Calculated properties

## platinum(II) sulfate (I-4)
PET-MAD-S 1.6 (machine-learned potential) results
second-order elastic constant C44: 28.45 GPa
Hill-averaged Poisson ratio: 0.244
longitudinal acoustic velocity (polycrystalline average): 4.541 km/s
transverse elastic wave velocity in the polycrystal: 2.643 km/s
θD from elastic constants: 380.0 K

## TiBa2OS3 (Immm), at the lattice parameters of Ba2HfOS3
GGA-PBEsol results
remark: doubtful
direction-averaged optical dielectric constant: 8.252
zero-frequency electronic refractive index (directional average): 2.873

## Pt2NbSe4Te2 (C2/m)
optPBE-vdW results
N(E) within ~0.2 eV of EF: 0.822 states/eV per atom

## CuZr4Mg (P4/mmm)
GGA-PBEsol results
volume: 20.5 A^3/atom